Simulation summary

Formula & Case & Functional & Remark & QCC C_Q for In-115 [MHz] \\
\hline
am-InGaZnO4 & In atom (bonded to 5 O and 1 H; to 6 O without the defect; 2.23 Å from the defect) at an O vacancy holding one H (charge +1; as H on metal; the missing O was bonded to 1 In, 1 Ga and 1 Zn; nearest metals Ga at 2.0 Å, In at 2.3 Å, Zn at 2.5 Å, Ga at 2.8 Å and Ga at 3.2 Å) & LAK on r2SCAN geometries & such values missed their lab check, which had only other elements; a learned potential made the glass & -228 \\